Calculated properties

According to MS0, SnSrS3 in R-3 (remark: doubtful: it includes the strain energy of another functional's geometry) has a heat of formation of -1.15 eV/atom.
According to r²SCAN, HgMgS2 in R-3m has a heat of formation of -0.88 eV/atom.
According to HSE06, Ga6ZnCa2 in C2/m (remark: doubtful: it includes the strain energy of another functional's geometry) has a heat of formation of -0.32 eV/atom.
According to PBEsol, In2PSb in P21/m has a heat of formation of 0.07 eV/atom.
According to PET-OMat-S (machine-learned potential), Al2Ti8C3N3 in P3m1 has a heat of formation of -1.17 eV/atom.
At the PBEsol level, BiInRb2BrCl5 in P1 shows a heat of formation of -1.38 eV/atom.
At the HSE06 level, Ti2Pt2Pd in P4/mbm (remark: doubtful: it includes the strain energy of another functional's geometry) shows a heat of formation of -0.95 eV/atom.
According to SG4, W2Mo2S2Te5Se in Cm (remark: doubtful: it includes the strain energy of another functional's geometry) has a heat of formation of -0.42 eV/atom.
At the HSE06 level, NiPt4Co2Fe3 in Pmm2 (remark: doubtful: it includes the strain energy of another functional's geometry) shows a heat of formation of -0.42 eV/atom.
At the PBEsol level, NbTaBiAlO8 in P2 shows a heat of formation of -2.54 eV/atom.
According to PBEsol, Li2GeF6 in P42/mnm has a heat of formation of -2.76 eV/atom.
At the OFR2 level, PtSbSe in Pmn21 (remark: doubtful: it includes the strain energy of another functional's geometry) shows a heat of formation of -0.44 eV/atom.
According to PET-OMat-S (machine-learned potential), Zn2MgS2Se in Imm2 has a heat of formation of -0.95 eV/atom.
At the PET-OMAD-S (machine-learned potential) level, In2ZnAg2S5 in Cm shows a heat of formation of -0.49 eV/atom.
According to r²SCAN, AuNi3Sb8 in R-3 has a heat of formation of -0.14 eV/atom.
At the r2SCAN+SOC level, PbFrSb in C2/m (remark: doubtful: it includes the strain energy of another functional's geometry) shows a heat of formation of -0.43 eV/atom.
According to PBEsol, ZnBeS2 in Pmn21 has a heat of formation of -0.94 eV/atom.
According to PBEsol, TcRb2CsO4 in I-42m has a heat of formation of -1.62 eV/atom.
At the PBEsol level, SrBaNCl in R3m shows a heat of formation of -1.48 eV/atom.
At the LDA level, Sn14SiC in I-42m (remark: doubtful: it includes the strain energy of another functional's geometry) shows a heat of formation of 0.24 eV/atom.
According to HSE06, Sn2BeMgAs4 in I-4 has a heat of formation of -0.31 eV/atom.
According to PBEsol, Zn2SnSe2S2 in P2 has a heat of formation of -0.54 eV/atom.
According to LDA, Ga4Au3CuSc4 in Pm (remark: doubtful: it includes the strain energy of another functional's geometry) has a heat of formation of -0.71 eV/atom.
At the HSE06 level, HfZn3Al2Ga in C2/m shows a heat of formation of -0.18 eV/atom.